Simulation summary

When a hydroxyl's O at interstitial H (charge -1; with two electrons trapped on metals) in low-density amorphous InGaZnO₄ (5.24 g/cm³) is calculated with r2SCAN (remark: such values missed their lab check; a learned potential made the glass; some sites may ionize in a larger cell; some sites aren't minima in HSE06; most sites include a lasting rearrangement of the glass; most sites are probably less stable than at charge +1), the size of the quadrupole coupling C_Q of ¹⁷O (mean over 34 sites) is 6.13 MHz, the size of the quadrupole coupling C_Q of ¹⁷O (lowest of 34 sites) is 3.94 MHz, the size of the quadrupole coupling C_Q of ¹⁷O (highest of 34 sites) is 7.43 MHz and the scatter (1σ) of the size of the quadrupole coupling C_Q of ¹⁷O (over 34 sites) is 0.89 MHz.